Calculated properties

When NiTeO4 (I41md) is calculated with r2SCAN+U, the largest atomic moment is 1.68 μB, the magnetisation is 0.00 T and the lead of parallel spins over the best other order is -20.4 meV per magnetic atom. We ran r2SCAN on LiOsO3 (P6322) and found that its largest atomic moment is 0.98 μB, its magnetisation is 0.00 T, its size of the spin polarisation at Fermi level is 0.0 % and its lead of parallel spins over the best other order is -139 meV per magnetic atom. When K1 La1 O6 Tc2 (P6₃/mmc) is calculated with r2SCAN, the largest atomic moment is 1.14 μB, the magnetisation is 0.00 T and the lead of parallel spins over the best other order is -346 meV per magnetic atom. We ran r2SCAN+U on Ni1 O6 Os2 (R3) and found that its largest atomic moment is 1.62 μB and its magnetisation is 0.23 T.